Simulation summary

a-InGaZnO4 obtained at a quenching rate of 3 K ps⁻¹, Ga atom (bonded to 4 O and 1 H; to 4 O without the defect; 1.97 Å from the defect) at interstitial H (charge -1; as H on metal; nearest metals Zn at 1.6 Å, Ga at 2.0 Å, Zn at 2.2 Å, Zn at 2.8 Å and Ga at 2.9 Å) by r²SCAN (remark: not checked against measurements; a learned potential made the glass; usually not the lowest form at this charge; without the cell's charged background, about 0.2 eV higher per unit of positive charge; with the core hole its sign may differ) => initial-state Ga 1s core-level shift (CLS) from the mean Ga binding energy in the defect-free film 0.41 eV, change in the atom's initial-state Ga 1s binding energy on introducing the defect -0.04 eV